With r2SCAN+D3(BJ), we obtain for H6InSb (space group Fm-3m, No. 225) a density of states within about 0.2 eV of the Fermi level of 0.115 states/eV per atom.
Calculations on Ni2Sc2Zn (space group Immm, No. 71) (6 GPa) with DFT (r2SCAN) yield a lattice constant a of 4.027 Å, a lattice constant b of 5.075 Å, a lattice constant c of 7.326 Å, a density of 6.049 g/cm³, a mean distance to the nearest neighbour of 2.443 Å and a shortest distance from Ni to its first shell of neighbours of 2.318 Å.